Calculated properties

| formula | method | remark | result |
|---|---|---|---|
| AlHCl adsorbed on Al/Rh-terminated RhAl(110) | rev-vdW-DF2 | a bond is so stretched that an adsorbate may be little more than its pieces | d$_{min}$(Al–Rh), adsorbate Al to surface Rh 2.38 Å; nearest-neighbour distance from adsorbate Al to surface Al 2.92 Å; d$_{min}$(H–Rh), adsorbate H to surface Rh 1.64 Å; aluminum–chlorine bond length in the adsorbate 2.10 Å |
| adsorbed Al(CH$_3$)Cl on Rh(211) | rev-vdW-DF2 | some starts fell apart, so it may be short-lived | d$_{min}$(Al–Rh), adsorbate Al to surface Rh 2.50 Å; d$_{min}$(C–Rh), adsorbate C to surface Rh 2.13 Å; d$_{min}$(Cl–Rh), adsorbate Cl to surface Rh 2.49 Å; aluminum–carbon bond length in the adsorbate 2.38 Å; r$_{max}$(C–H), adsorbate-internal bonds 1.12 Å; aluminum–chlorine bond length in the adsorbate 2.28 Å |